Computed values

m-HfO2 (001) slab in vacuum (P21/c, 2 cation layers), 2 H2O adsorbed on each surface per 26 Å² cell by r2SCAN+rVV10 (remark: not checked against measurements; sensitive to the arrangement of H) => absolute value of the vacuum-level discontinuity across the film 0.00 eV, ionization potential change ΔI compared with the bare slab (bulk valence band top to vacuum level, both faces averaged) -1.12 eV
a free-standing (110) film of 8 cation layers cut from monoclinic (P21/c) ZrO2, with 1 NH3 taken up on each face per 39 Å² cell by r2SCAN on r2SCAN+rVV10 geometries (remark: not checked against measurements; sensitive to the arrangement of H) => absolute value of the vacuum-level discontinuity across the film 0.00 eV
free-standing (211) slab of antipolar orthorhombic (Pbca) Hf0.5Zr0.5O2 with 5 cation layers, indexed with a = 10.0 Å, b = 5.2 Å, c = 5.1 Å, alternating Hf/Zr layers, coverage of 8 H2O per 90 Å² surface cell on each side by r2SCAN+rVV10 (remark: not checked against measurements; some molecules are loosely bound and turn easily; sensitive to the arrangement of H) => absolute value of the vacuum-level discontinuity across the film 0.23 eV
a free-standing (0001) film of 8 cation layers cut from α (corundum, R-3c) Al2O3, indexed on a 4.8 × 4.8 × 13.0 Å cell, with 3 H2O taken up on each face per 20 Å² cell by r2SCAN+rVV10 (remark: not checked against measurements; sensitive to the arrangement of H) => absolute value of the vacuum-level discontinuity across the film 0.01 eV, ionization potential change ΔI compared with the bare slab (bulk valence band top to vacuum level, both faces averaged) -1.06 eV
unsupported MgO(110) film (NaCl structure, Fm-3m, 10 cation layers), 2×2 lateral supercell (A = 50 Å²), top and bottom surfaces each carrying 2 HCl by PBEsol on r2SCAN+rVV10 geometries (remark: not checked against measurements; sensitive to the arrangement of H) => absolute value of the vacuum-level discontinuity across the film 0.00 eV
unsupported (001) slab of rutile TiO2 (space group P42/mnm) containing 10 cation layers, 2×2 lateral supercell (A = 84 Å²), top and bottom surfaces each carrying 4 HCl by r2SCAN on r2SCAN+rVV10 geometries (remark: not checked against measurements; sensitive to the arrangement of H) => absolute value of the vacuum-level discontinuity across the film 0.02 eV
freestanding GaN thin film with (11-20) orientation and 10 cation layers derived from the wurtzite structure (P63mc), 1 NH3 adsorbed on each surface per 29 Å² cell by PBEsol on r2SCAN+rVV10 geometries (remark: not checked against measurements; sensitive to the arrangement of H) => absolute value of the vacuum-level discontinuity across the film 0.00 eV